Calculated properties

1. hydroxylated α-Al2O3(0001), with 15.3 bridging OH per nm², C atom (in a molecule with no bond to the surface; bonded to 2 H and 2 C; one of 2 alike) of intact adsorbed trimethyl(pyrrolidino)silane, coverage 0.73 per nm²: HSE06 ΔSCF on r2SCAN+rVV10 geometries (remark: not checked against measurements) core-level C 1s binding-energy shift (relative to C bonded to 2 H and 2 C in gaseous SiMe3(NC4H8)) -0.90 eV